{"formula": "HfZrTi6N8", "sg": "No. 10", "xc": "optB88-vdW", "ΔEf [eV atom⁻¹]": -1.95}
{"formula": "K2PbP3", "sg": "No. 166", "xc": "PBE", "ΔEf [eV atom⁻¹]": 0.03}
{"formula": "Pt5SSe5Te4", "sg": "No. 8", "xc": "PBE+D3(BJ)", "ΔEf [eV atom⁻¹]": -0.37}
{"formula": "SnSi5C6", "sg": "No. 8", "xc": "PET-OMat-S (machine-learned potential)", "ΔEf [eV atom⁻¹]": -0.04}
{"formula": "SiO2 (silicon dioxide)", "sg": "No. 20", "xc": "r²SCAN", "remark": "doubtful: it includes the strain energy of another functional's geometry", "ΔEf [eV atom⁻¹]": -3.05, "measured": "SiO2 (α-quartz, P3121): formation enthalpy -911 kJ/mol, or -3.15 eV/atom (298 K)"}
{"formula": "Mn3Ir", "sg": "No. 194", "xc": "PBE+rVV10L", "remark": "doubtful: it includes the strain energy of another functional's geometry", "ΔEf [eV atom⁻¹]": -0.17}
{"formula": "TaVO5", "sg": "No. 31", "xc": "RPBE", "ΔEf [eV atom⁻¹]": -2.54}
{"formula": "Cs2HF", "sg": "No. 166", "xc": "PBEsol+D3(BJ)", "remark": "doubtful: it includes the strain energy of another functional's geometry", "ΔEf [eV atom⁻¹]": -1.49}
{"formula": "CoSn2", "sg": "I4/mcm", "xc": "PBE", "remark": "doubtful: it includes the strain energy of another functional's geometry", "ΔEf [eV atom⁻¹]": -0.04}
{"formula": "AlTaO4", "sg": "Pbcn", "xc": "PBEsol", "ΔEf [eV atom⁻¹]": -3.01}
{"formula": "CaEu", "sg": "No. 187", "xc": "MACE-MPA-0 (machine-learned potential)", "ΔEf [eV atom⁻¹]": 0.00}
{"formula": "CaMgSi (calcium magnesium silicide)", "sg": "No. 62", "xc": "PBEsol", "ΔEf [eV atom⁻¹]": -0.47}
{"formula": "HfWVC3", "sg": "No. 156", "xc": "PET-OMAD-S (machine-learned potential)", "ΔEf [eV atom⁻¹]": -0.47}
{"formula": "monoclinic zirconium oxide", "sg": "No. 14", "xc": "LDA", "remark": "doubtful: it includes the strain energy of another functional's geometry", "ΔEf [eV atom⁻¹]": -3.89, "measured": "formation enthalpy -3.8022 eV/atom (baddeleyite, 298 K)"}
{"formula": "Ga2Se2S", "sg": "No. 1", "xc": "PET-MAD-S 1.6+D3(BJ) (machine-learned potential)", "ΔEf [eV atom⁻¹]": -0.76}
{"formula": "CrTiHfN3", "sg": "No. 107", "xc": "LDA", "remark": "doubtful: it includes the strain energy of another functional's geometry", "ΔEf [eV atom⁻¹]": -1.89}
{"formula": "BiSbTe3", "sg": "No. 11", "xc": "LDA", "remark": "doubtful: it includes the strain energy of another functional's geometry", "ΔEf [eV atom⁻¹]": -0.14}
{"formula": "α-vanadia", "sg": "No. 59", "xc": "LDA", "remark": "doubtful: it includes the strain energy of another functional's geometry", "ΔEf [eV atom⁻¹]": -2.52, "measured": "formation enthalpy -370.6 kcal/mol (298.15 K)"}
{"formula": "Pd3Zn", "sg": "No. 194", "xc": "PBE", "ΔEf [eV atom⁻¹]": -0.31}
{"formula": "Ag3Cu2AuIn2", "sg": "No. 25", "xc": "PW91", "remark": "doubtful: it includes the strain energy of another functional's geometry", "ΔEf [eV atom⁻¹]": 0.12}
{"formula": "In2Ga2PAs2Sb", "sg": "No. 25", "xc": "MACE-MPA-0 (machine-learned potential)", "ΔEf [eV atom⁻¹]": -0.23}
{"formula": "LiCoAs", "sg": "No. 129", "xc": "PET-OMat-S (machine-learned potential)", "ΔEf [eV atom⁻¹]": -0.51}
{"formula": "TaWGeSi3", "sg": "No. 38", "xc": "PBEsol", "ΔEf [eV atom⁻¹]": -0.38}
{"formula": "BaCa2S3", "sg": "No. 164", "xc": "PBEsol", "ΔEf [eV atom⁻¹]": -2.14}
{"formula": "MgZnSSe", "sg": "No. 156", "xc": "MACE-MPA-0 (machine-learned potential)", "ΔEf [eV atom⁻¹]": -1.00}
{"formula": "B2 FeCo", "sg": "Pm-3m", "xc": "PET-OMat-S (machine-learned potential)", "ΔEf [eV atom⁻¹]": -0.06}
{"formula": "HfNbC2", "sg": "No. 166", "xc": "PBE", "ΔEf [eV atom⁻¹]": -0.84}
{"formula": "Bi3Sb3SeS2Te6", "sg": "Cm", "xc": "MACE-MPA-0+D3(BJ) (machine-learned potential)", "ΔEf [eV atom⁻¹]": -0.28}
{"formula": "SnGeSe2", "sg": "No. 26", "xc": "MS2", "remark": "doubtful: it includes the strain energy of another functional's geometry", "ΔEf [eV atom⁻¹]": -0.29}
{"formula": "ScHfZr2N", "sg": "Cmc21", "xc": "PBEsol", "ΔEf [eV atom⁻¹]": -0.82}
{"formula": "TaGe2Sb", "sg": "No. 160", "xc": "PET-OMat-S (machine-learned potential)", "remark": "doubtful: it relaxed to a cell whose proportions differ from the given one's by over 8%", "ΔEf [eV atom⁻¹]": 0.20}
{"formula": "BaPbTi2O6", "sg": "No. 107", "xc": "PBE", "remark": "doubtful: it relaxed to a cell whose proportions differ from the given one's by over 8%", "ΔEf [eV atom⁻¹]": -2.71}